ordered PbSbO2Br0.5Cl0.5 (Amm2), +0.8% [001] uniaxial strain by r2SCAN meta-GGA → static dielectric constant κ 27.7
CaZn4Se4Te (Imm2), +1.5% shear strain between [100] and [010] by r2SCAN meta-GGA → static dielectric constant κ 9.6